First-principles data

When the decomposition of surface-bound IrF2 to surface-bound IrF and fluorine adatom on Ir(100) is calculated with harmonic transition-state theory on optB88-vdW//rev-vdW-DF2 (remark: the same calculation in rev-vdW-DF2 missed its lab check on barriers), the log10 of the forward rate constant in s⁻¹ (200 °C) is 11.1, the log10 of the forward rate constant in s⁻¹ (300 °C) is 11.3, the log10 of the forward rate constant in s⁻¹ (400 °C) is 11.5 and the log10 of the backward rate constant in s⁻¹ (300 °C, per site at unit coverages) is 6.0.
We ran harmonic transition-state theory on optB88-vdW//rev-vdW-DF2 on the reaction N2H4* → NH2NH* + H* on Ru(0001) precovered with 1.9 chd per nm² (1.59 nm² cell, chd: 1,3-cyclohexadiene) (remark: the same calculation in rev-vdW-DF2 missed its lab check on clean surfaces' barriers) and found that its log10 of the forward rate constant in s⁻¹ (200 °C) is 7.4, its log10 of the forward rate constant in s⁻¹ (300 °C) is 8.5, its log10 of the forward rate constant in s⁻¹ (400 °C) is 9.3 and its log10 of the backward rate constant in s⁻¹ (300 °C, per site at unit coverages) is 1.7.
We ran harmonic transition-state theory on RPBE//rev-vdW-DF2 on the reaction Mo(acac)3* → Mo(CH3C(O)CC(CH3)O)(acac)2* + H* on Mo(110) precovered with 11.4 Si per nm² (1.75 nm² cell, acac: acetylacetonate) (remark: may be too fast, as any rise to the separated fragments isn't counted; the reactant is unbound in this method, so this means little) and found that its log10 of the forward rate constant in s⁻¹ (200 °C) is 6.8, its log10 of the forward rate constant in s⁻¹ (300 °C) is 7.9 and its log10 of the forward rate constant in s⁻¹ (400 °C) is 8.7.
When the reaction Rh(C2H4)2(acac)* → Rh(CH3C(O)CHC(CH2)O)(C2H4)2* + H* on Rh(111) precovered with 7.6 CO per nm² (1.57 nm² cell, acac: acetylacetonate) is calculated with harmonic transition-state theory on optB88-vdW//rev-vdW-DF2 (remark: the same calculation in rev-vdW-DF2 missed its lab check on clean surfaces' barriers; may be too fast, as any rise to the separated fragments isn't counted), the log10 of the forward rate constant in s⁻¹ (200 °C) is 6.8, the log10 of the forward rate constant in s⁻¹ (300 °C) is 7.9 and the log10 of the forward rate constant in s⁻¹ (400 °C) is 8.6.
When CH3C(CH2)NCCH3(ads) → CH3CNC(CH2)CH2(ads) + H(ads) on CoSi2(110) with mixed Co/Si termination is calculated with harmonic transition-state theory on rev-vdW-DF2 (remark: this method missed its lab check on barriers; the surface itself rearranges), the log10 of the forward rate constant in s⁻¹ (200 °C) is 7.8, the log10 of the forward rate constant in s⁻¹ (300 °C) is 8.7, the log10 of the forward rate constant in s⁻¹ (400 °C) is 9.4 and the log10 of the backward rate constant in s⁻¹ (300 °C, per site at unit coverages) is 9.2.
When the reaction TiF4* + H* → TiF3* + HF* on Si/Ti-terminated C54-TiSi2(131) (axes a < b < c) is calculated with harmonic transition-state theory on rev-vdW-DF2 (remark: this method missed its lab check on barriers; the saddle is only one stage's, and another may be higher; DFT didn't follow the whole path), the log10 of the forward rate constant in s⁻¹ (200 °C, per site at unit coverages) is 0.5, the log10 of the forward rate constant in s⁻¹ (300 °C, per site at unit coverages) is 2.9, the log10 of the forward rate constant in s⁻¹ (400 °C, per site at unit coverages) is 4.6 and the log10 of the backward rate constant in s⁻¹ (300 °C, per site at unit coverages) is 7.7.
When splitting of chemisorbed CH3NH2 into adsorbed CH3NH and a hydrogen adatom on Al-terminated NiAl(100) is calculated with harmonic transition-state theory on optB88-vdW//rev-vdW-DF2 (remark: the same calculation in rev-vdW-DF2 missed its lab check on barriers), the log10 of the forward rate constant in s⁻¹ (200 °C) is 6.8, the log10 of the forward rate constant in s⁻¹ (300 °C) is 7.9, the log10 of the forward rate constant in s⁻¹ (400 °C) is 8.7, the log10 of the backward rate constant in s⁻¹ (300 °C, per site at unit coverages) is -1.5 and the log10 of the reaction probability per collision from the gas (300 °C) is 0.0.
We ran harmonic transition-state theory on r²SCAN+rVV10//rev-vdW-DF2 on Al(CH3O)I(ads) → AlI(ads) + CH3O(ads) on Al-terminated ZrAl3-type ZrAl3(110) (remark: the same calculation in rev-vdW-DF2 missed its lab check on barriers) and found that its log10 of the forward rate constant in s⁻¹ (200 °C) is 4.6, its log10 of the forward rate constant in s⁻¹ (300 °C) is 5.9, its log10 of the forward rate constant in s⁻¹ (400 °C) is 6.9 and its log10 of the backward rate constant in s⁻¹ (300 °C, per site at unit coverages) is 8.1.
When the NiI(a) → Ni(a) + I(a) dissociation step on the Al-terminated Ni2Al3(10-11) facet is calculated with harmonic transition-state theory on rev-vdW-DF2 (remark: this method missed its lab check on barriers), the log10 of the forward rate constant in s⁻¹ (200 °C) is 8.0, the log10 of the forward rate constant in s⁻¹ (300 °C) is 8.7, the log10 of the forward rate constant in s⁻¹ (400 °C) is 9.3 and the log10 of the backward rate constant in s⁻¹ (300 °C, per site at unit coverages) is 10.9.